1. VSb3Se8 (R-3m), two-dimensional (2D) nanosheet, 2 layers: HSE06+D3(BJ) vacuum work function 5.59 eV
2. Sr2In3 (Fdd2), (100) surface, 11.3 Å film: SOGGA vacuum work function 3.04 eV
3. Ga2Au2Y (I4/mmm), (100) slab, 4.0 Å film: r²SCAN+SOC vacuum work function 4.52 eV
4. CuRu2NbTa2 (P4mm), (110) slab, 4.3 Å film: HSE06 hybrid DFT vacuum work function 4.47 eV
5. MgHfZn2 (Fm-3m), (110) surface, 9.1 Å film: DFT (PBEsol) vacuum work function 4.40 eV
6. molybdenum hemicarbide (Mo2C) (R-3m), (11-20) slab, 10.4 Å film: HSE06 hybrid DFT vacuum work function 3.98 eV; vs measured: Mo2C (phase not stated): work function 4.74 eV
7. Sc3Se (Cmcm), (001) slab, 4.2 Å film: r²SCAN+D3(BJ)-ATM+SOC vacuum work function 3.10 eV
8. Ba3Pd4Zn4 (I-43m), (100) surface, 7.9 Å film: r²SCAN+SOC vacuum work function 3.70 eV
9. Ir3Ru (P63/mmc), (10-10) slab, 9.4 Å film: DFT (PBEsol) vacuum work function 5.58 eV
10. PtU (R-3m), (11-20) slab, 8.5 Å film: HSE06 hybrid DFT (remark: doubtful) vacuum work function 3.55 eV
11. Pd3W (Pmmn), (100) slab, 9.0 Å film: r²SCAN+SOC vacuum work function 5.07 eV
12. Al3IrCa3Si2, thin (10-10)-oriented layer, about 12 Å thick (on the ordered crystal's own axes), with Ba for the outermost Ca: v2-sregTM vacuum work function 2.17 eV
13. Mg4Pd2GaAl (P-6m2), (11-20) surface, 4.4 Å film: DFT (PBEsol) vacuum work function 3.87 eV
14. MgNiIn (Pnma), (100) surface, 8.5 Å film: HSE06 hybrid DFT vacuum work function 4.09 eV
15. Ru2SrGe2 (I4/mmm), (100) slab, 6.4 Å film: r2SCAN meta-GGA vacuum work function 3.89 eV
16. Ba4PBiO (I4mm), (100) slab, 12.8 Å film: r²SCAN+rVV10 vacuum work function 2.61 eV
17. W5Ta4 (P-3m1), (10-10) slab, 11.7 Å film: r2SCAN meta-GGA vacuum work function 4.15 eV
18. InLa8Mg2 (C2/m), (001) slab, 15.2 Å film: HSE06 hybrid DFT vacuum work function 2.96 eV
19. NiScMg (Cmcm), (001) slab, 3.8 Å film: r²SCAN+rVV10 vacuum work function 3.59 eV
20. Cd2Cu9Ca, thin (100)-oriented layer, about 8 Å thick: SG4 vacuum work function 4.32 eV
21. Nb5Te4 (I4/m), (110) slab, 21.8 Å film: r²SCAN+SOC vacuum work function 3.86 eV
22. RuNb4 (C2/m), (110) slab, 12.7 Å film: r2SCAN meta-GGA vacuum work function 4.05 eV
23. Sn2Ag2La (I4/mmm), (100) slab, 9.0 Å film: DFT (PBEsol) vacuum work function 3.92 eV
24. Sn2Sc6N (Fm-3m), (111) slab, 20.5 Å film: DFT (PBEsol) vacuum work function 3.84 eV
25. PtCu5Zn6 (Immm), (001) surface, 11.5 Å film: DFT (PBEsol) vacuum work function 4.62 eV
26. OsAl2 (I4/mmm), (001) surface, 12.4 Å film: DFT (PBEsol) vacuum work function 3.18 eV
27. Ba8Ca (I4/mmm), (101) surface, 11.2 Å film: r2SCAN meta-GGA vacuum work function 2.20 eV
28. Al2Rh2Ca (P4/nmm), (100) slab, 6.4 Å film: TASK vacuum work function 3.61 eV
29. Cu8P (I4/mmm), (100) slab, 7.6 Å film: r2SCAN meta-GGA vacuum work function 4.46 eV
30. W2Pt4Ni3 (C2/m), (001) surface, 15.1 Å film: DFT (PBEsol) vacuum work function 5.07 eV
31. Pd5Te (Cmmm), (010) slab, 11.5 Å film: DFT-LDA vacuum work function 5.02 eV
32. Ir2CaB2 (Fddd), (010) slab, 6.9 Å film: DFT-LDA vacuum work function 4.64 eV